First-principles data

According to rVV10+SOC, orthorhombic ThCrS3 [Pnma] (remark: not the ground state) has a calculated band-gap energy of 0.00 eV. According to MN15, tetragonal Zn2Cd2SSeTe2 [P-4] has a calculated band-gap energy of 2.77 eV. According to HISS, orthorhombic Ti2RuCoSi2(010) [Pmn2_1] (12.2 Å slab) has a calculated band-gap energy of 0.00 eV. At the DFT (PBEsol) level, cubic VGe(001) [P2_13] (7.2 Å slab) shows a calculated band-gap energy of 0.00 eV. According to hybrid DFT (HSE06), rhombohedral Rb3TiCl6 [R-3] has a calculated band-gap energy of 2.82 eV. At the SG4 level, the (010) surface of VW2GeSi5 [Fmm2] (20.4 Å film) shows a calculated band-gap energy of 0.00 eV. According to hybrid DFT (HSE06), a (100) thin film of SrAu2Al2 (~9 Å thick, indexed on the ordered crystal's axes, outermost Al replaced by In) has a calculated band-gap energy of 0.00 eV. According to HSE06+D3(BJ), a two-dimensional crystal of monoclinic Zr3TaSe8 [C2/m] (1L) has a calculated band-gap energy of 0.00 eV. At the r²SCAN+rVV10 level, rhombohedral Ba2IrNiZn6(10-10) [R-3m] (7.6 Å slab) shows a calculated band-gap energy of 0.00 eV. According to WC, tetragonal CrIr(101) [P4/mmm] (6.4 Å slab) (remark: doubtful) has a calculated band-gap energy of 0.00 eV. According to hybrid DFT (HSE06), the (001) surface of La8PdSn2 [C2/m] (19.3 Å film) has a calculated band-gap energy of 0.00 eV. At the HSE06+D3(BJ) level, triclinic TaSnS2Se2 [P-1] shows a calculated band-gap energy of 0.00 eV.